{"compound": "ordered Ge₀.₂₅Si₀.₇₅", "space_group": "No. 156", "system": "V(Si)× (next to 3 Ge and 1 Si), calculated in a cell of 36 atoms", "method": "DFT-LDA", "remark": "doubtful", "M_tot per cell [μB]": 0.500, "highest spin moment of any atom [μB]": 0.237}
{"compound": "ordered W₀.₂₅Mo₀.₇₅S₂", "space_group": "No. 187", "system": "Br(S) (site 4 of 4), on 1 of 24 sublattice sites", "method": "DFT (PBE)", "remark": "doubtful", "M_tot per cell [μB]": 0.000, "highest spin moment of any atom [μB]": 0.000}
{"compound": "2H-AlN", "system": "C(N), 4.17% C-doped", "method": "PBE+D3", "M_tot per cell [μB]": 1, "highest spin moment of any atom [μB]": 0.524}
{"compound": "ordered Sn₀.₅Ge₀.₂₅Si₀.₂₅O₂", "space_group": "No. 6", "system": "Al(Sn) (site 2 of 2), 25% Al-doped", "method": "DFT (PBEsol)", "remark": "doubtful", "M_tot per cell [μB]": 0.040, "highest spin moment of any atom [μB]": 0.012}
{"compound": "rhombohedral GaF₃", "system": "S(F), 16.7% S-doped", "method": "DFT (PBEsol)", "M_tot per cell [μB]": 1, "highest spin moment of any atom [μB]": 0.483}
{"compound": "Cs3Rb3Cl3IBr2", "space_group": "Cmm2", "system": "neutral Cs vacancy (next to 2 Br, 4 Cl, 4 Cs, 2 I and 2 Rb), 36-atom cell", "method": "r2SCAN meta-GGA", "M_tot per cell [μB]": 1, "highest spin moment of any atom [μB]": 0.182}
{"compound": "Cu₂O", "space_group": "No. 224", "system": "Co(Cu), on 1 of 16 sublattice sites", "method": "AM05", "M_tot per cell [μB]": 2, "highest spin moment of any atom [μB]": 1.760}
{"compound": "HfSSe", "space_group": "No. 156", "system": "V(Se)× (site 2 of 3), calculated in a cell of 36 atoms", "method": "DFT-LDA", "remark": "doubtful", "M_tot per cell [μB]": 0.404, "highest spin moment of any atom [μB]": 0.098}
{"compound": "layered LiCoO2", "space_group": "R-3m", "system": "Pb substituting for Co, under +2% of biaxial strain in the (0001) plane, 1 in 13", "method": "r2SCAN meta-GGA", "M_tot per cell [μB]": 13, "highest spin moment of any atom [μB]": 1.921}
{"compound": "In₃Ga₃As₅Sb", "space_group": "No. 156", "system": "V(Ga)× (site 1 of 3), calculated in a cell of 36 atoms", "method": "r²SCAN+D4", "remark": "doubtful: the moment doesn't fit the electron count, so bands are partly filled on this k-mesh", "M_tot per cell [μB]": 0.778, "highest spin moment of any atom [μB]": 0.129}
{"compound": "ZnSiN₂", "space_group": "No. 160", "system": "V(Si)×, calculated in a cell of 28 atoms", "method": "r²SCAN+D3(BJ)", "remark": "doubtful: the moment doesn't fit the electron count, so bands are partly filled on this k-mesh", "M_tot per cell [μB]": 1.138, "highest spin moment of any atom [μB]": 0.784}
{"compound": "ScPb₂NbO₆", "space_group": "No. 38", "system": "N(O) (next to 1 Nb, 1 Pb and 1 Sc), 16.7% N-doped", "method": "BLYP", "remark": "doubtful: the moment doesn't fit the electron count, so bands are partly filled on this k-mesh", "M_tot per cell [μB]": 0.889, "highest spin moment of any atom [μB]": 0.522}